Computed values

Compound	Space group	System	Functional	Remark	Result
zinc-blende CdTe	F-43m	Ag on Cd's site next to Na on Cd's site, charge 0, Cs symmetry, local vibrational mode: the 3rd highest of 4 found about its light atoms	DFT-r2SCAN	may lie within the host's longitudinal optical band	largest single-atom fractional contribution to the kinetic energy of the mode among 3 nearby tellurium atoms 0.05; squared amplitude of the normalised mass-weighted eigenvector on a Te atom 3.12 Å from the defect Na, smaller of 2 such values 0.04; mode kinetic energy fraction on the 2nd-largest contributor of 3 nearby Te atoms 0.04; squared amplitude of the normalized mass-weighted eigenvector on a Te atom 3.11 Å from the defect Na 0.04; modal KE fraction (nearby Te, 3rd highest value of 3) 0.03
N2 adsorbed on bare Pt(111)	-	coverage 0.94 per nm², intact	RPBE	-	shortest interfacial N-Pt bond, adsorbate N to substrate Pt 1.98 angstrom
monoclinic tungsten trioxide	#14	Ni_i defect	DD-RSH-CAM	-	minimum Ni–O interatomic distance in charge state +4 2.11 angstrom; minimum Ni–O interatomic distance in charge state +3 1.79 angstrom; minimum Ni–O interatomic distance in charge state +2 2.06 angstrom; minimum Ni–O interatomic distance in charge state 0 2.05 angstrom
P-4m2 GaAlAs2 doped with 1.4×10²¹ cm⁻³ Cd (12.5% of the Ga sites)	-	ordered alloy phase, periodic dopants in the neutral charge state, undoped r2SCAN lattice vectors, spin-orbit effects omitted	TASK on r²SCAN geometries	not checked against measurements	shift with doping of the lowest-lying state of the split conduction band minimum (CBM) 0.072 eV; Bloch spectral weight of the lowest-lying level of the split CB edge 49 %; shift of the second-lowest split CBM level upon doping 0.368 eV; Bloch spectral weight of the next-to-lowest level of the split CB edge 41 %
monolayer of WS2	-	one impact of a neutral 5 eV Cl atom, incident along the normal, on a line that passes 0.49 Å from S at the top and 1.42 Å from W 1.6 Å below the top, slab at 0 K, depths below the host's highest atom, negative above it	r²SCAN molecular dynamics	one trajectory, not a mean	instantaneous projectile kinetic energy (t = 1.3 fs) 5.30 eV; instantaneous projectile kinetic energy (t = 13 fs) 5.47 eV; instantaneous projectile kinetic energy (t = 24.4 fs) 5.66 eV; instantaneous projectile kinetic energy (t = 36.1 fs) 4.39 eV; instantaneous projectile kinetic energy (t = 44.6 fs) 1.35 eV; instantaneous projectile kinetic energy (t = 70.2 fs) 0.31 eV
4H-silicon carbide	-	As_Si–Be_Si center, 4H polytype, charge 0, spin 1/2, on the hexagonal site of Si and the quasi-cubic site of Si, about C1 symmetry, nucleus: Si with 4 C at 1.86 to 1.90 Å, 1.86 Å from the atom with the most spin, the highest in isotropic coupling's size of 3 such	DFT-HSE06	the isotropic part lacks core polarization	A_iso(²⁹Si) 28.8 MHz; silicon-29 dipolar hyperfine coupling constant (A∥ − A_iso)/2 -1.02 MHz
bare Mo(110)	-	gain peak (mostly the antisymmetric C-H stretch of CH3 bonded to C; the lower in wavenumber of 2 such) in the infrared difference spectrum (after less before, reacting groups only, field normal to the surface, 20 cm-1 line width) of the step Ru(dmbd)(CO)3 → Ru(dmbd)(CO)2* + CO* (dmbd = 2,3-dimethylbutadiene), 1.1 nm² cell	r²SCAN+rVV10	not checked against measurements; the product may have lower forms	IR intensity gained per cell (single-line equivalent at equal height) 7.8 km/mol
cleavage of CH3CH(CH3)OH* into CH3CH(CH2)OH* and H* on the (111) face of iridium predosed with 2.5 Me-amd per square nanometre	-	1.61 nm² cell, Me-amd: N,N'-dimethylacetamidinate	rev-vdW-DF2	-	breaking C-H bond distance at the TS 1.48 angstrom; imaginary frequency of the transition state (magnitude, rigid slab) 913 cm^-1; net charge on the adsorbate at the saddle point (Bader partitioning) -0.08 e; ΔE_ZPE‡ for the forward reaction -0.16 eV